DFT results

Within detailed balance with unit sticking on r²SCAN+rVV10//rev-vdW-DF2, Al(iPr-amd)(CH3)2 adsorbed on Al/Cu-terminated η2-CuAl(001) (axes b < c < a) (iPr-amd: N,N'-diisopropylacetamidinate) (remark: the same calculation in rev-vdW-DF2 missed its lab check on binding energies) is found to have a desorption rate constant at 200 °C, log10(k/s⁻¹) of 8.4, a desorption rate constant at 300 °C, log10(k/s⁻¹) of 10.8 and a desorption rate constant at 400 °C, log10(k/s⁻¹) of 12.4.
Within detailed balance with unit sticking on rev-vdW-DF2, atomic Cl adsorbed on Rh(100) (remark: this method missed its lab check on binding energies) is found to have a desorption rate constant at 200 °C, log10(k/s⁻¹) of -26.1, a desorption rate constant at 300 °C, log10(k/s⁻¹) of -19.0 and a desorption rate constant at 400 °C, log10(k/s⁻¹) of -14.1.